{"formula": "ScCoSi", "sg": "Pnma", "xc": "r2SCAN meta-GGA", "density [g/cm³]": 5.07, "energy above competing phases [meV/atom]": -57, "cohesive energy [eV/atom]": 5.26}
{"formula": "CsNi3Sn5", "sg": "R-3m", "xc": "r2SCAN meta-GGA", "density [g/cm³]": 5.63, "energy above competing phases [meV/atom]": 105, "cohesive energy [eV/atom]": 3.58, "states at Fermi level [per eV per atom]": 0.55}
{"formula": "Cs2SrCaBi2", "sg": "P-4m2", "xc": "DFT (PBE)", "density [g/cm³]": 4.59, "energy above competing phases [meV/atom]": 7, "cohesive energy [eV/atom]": 2.40}
{"formula": "NaSrP", "sg": "P63mc", "xc": "DFT (PBE)", "density [g/cm³]": 3.05, "energy above competing phases [meV/atom]": 84, "cohesive energy [eV/atom]": 2.80}
{"formula": "AgScSe2", "sg": "R-3m", "case": "ISPIN = 1", "xc": "r²SCAN+rVV10", "density [g/cm³]": 4.98, "cohesive energy [eV/atom]": 4.39, "observed": "AgScSe2 (orthorhombic, AgErSe2 type, P212121): density 5.33 g/cm³ (X-ray density)"}
{"formula": "barium monoferrite", "sg": "Ama2", "xc": "r²SCAN+U", "density [g/cm³]": 4.56, "energy above competing phases [meV/atom]": 18, "observed": "BaFe2O4 (hexagonal, P63/mmc): density 4.78 g/cm³ (298 K, X-ray)"}
{"formula": "Ba3TiS5", "sg": "P63/mcm", "xc": "r²SCAN+rVV10", "density [g/cm³]": 4.68, "energy above competing phases [meV/atom]": 148, "cohesive energy [eV/atom]": 5.07, "states at Fermi level [per eV per atom]": 0.18}
{"formula": "Te", "sg": "P6/mmm", "xc": "DFT (PBE)", "density [g/cm³]": 6.81, "energy above competing phases [meV/atom]": 221, "cohesive energy [eV/atom]": 2.20, "states at Fermi level [per eV per atom]": 0.81, "observed": "Te (P3121): cohesive energy 47.6 kcal/mol; Te (hexagonal (trigonal symmetry), P3121): density 6.24 g/cm³ (298 K)"}
{"formula": "ZrGeTe", "sg": "P4/nmm", "xc": "DFT (PBE)", "density [g/cm³]": 7.33, "energy above competing phases [meV/atom]": -41, "cohesive energy [eV/atom]": 4.91, "states at Fermi level [per eV per atom]": 0.22, "observed": "density 7.66 g/cm³ (tetragonal, X-ray density)"}
{"formula": "KNaCu2O4", "sg": "P2/m", "xc": "r²SCAN+rVV10", "density [g/cm³]": 4.22, "energy above competing phases [meV/atom]": 31, "cohesive energy [eV/atom]": 3.87}
{"formula": "CuFe2S3", "sg": "Cc", "xc": "r2SCAN meta-GGA", "density [g/cm³]": 4.00, "energy above competing phases [meV/atom]": 18, "cohesive energy [eV/atom]": 4.22, "observed": "CuFe2S3 (cubanite, Pnma): density 4.026 g/cm³ (X-ray density)"}
{"formula": "Pb2InF7", "sg": "Cm", "xc": "r²SCAN+rVV10", "density [g/cm³]": 7.41, "energy above competing phases [meV/atom]": 37, "cohesive energy [eV/atom]": 4.20}